{"compound": "AlN(10-10), with one NH2 on each top Al and one H on each top N, after adsorbing 8.6 HCl per nm²", "system": "cell area 0.93 nm²", "method": "r2SCAN+rVV10", "remark": "from a provisional projection", "ICOHP(H-N), mean for added H bonded to 1 N [eV]": -8.41, "average H–N ICOBI of added H atoms coordinated to 1 N": 0.79}